First-principles data

Within DFT-PBEsol, the (0 1 0) surface plane of Na<sub>3</sub>ErCl<sub>6</sub> in P2<sub>1</sub>/c, #14 (d<sub>slab</sub> = 3.6 Å) is found to have an ionization energy of 6.67 eV. The (0 0 1) surface plane of Ba<sub>2</sub>Pb in Pnma, #62 (d<sub>slab</sub> = 10.6 Å) was studied in DFT-r2SCAN, where its theoretical band gap equals 0.00 eV. Within DFT-HSE06, a neutral Fr-site vacancy in Fr<sub>2</sub>AsOF<sub>5</sub> in I4mm, #107 (36-atom supercell) is found to have a theoretical widest gap near the Fermi level of 4.557 eV, a theoretical gap between filled and empty levels of 0.092 eV, a net spin moment of the cell of 1 μB and a largest spin moment on one atom of 0.381 μB. A neutral Au-site vacancy (site 4 of 5) in Au<sub>5</sub>GaSn<sub>4</sub> in P1, #1 (30-atom supercell) was studied in DFT-PBEsol, where its density of states within about 0.4 eV of the Fermi level equals 0.396 states/eV per atom.